{"formula": "germanium", "case": "complex of a Ge vacancy and a F interstitial (Va_Ge–F_i), at the measured lattice, charge +1, atom: Ge with 1 F at 1.84 Å and 3 Ge at 2.42 to 2.46 Å, 1.8 Å from the defect", "xc": "r2SCAN ΔSCF", "remark": "such values missed their lab check; one k-point can split like atoms by about 0.3 eV", "ΔBE(Ge 2p) vs. defect-free bulk [eV]": 0.78, "initial-state Ge 2p binding-energy shift with respect to the pristine crystal [eV]": 0.52, "ΔE_B(Ge 2p) due to final-state effects (vs. the pristine host) [eV]": 0.26}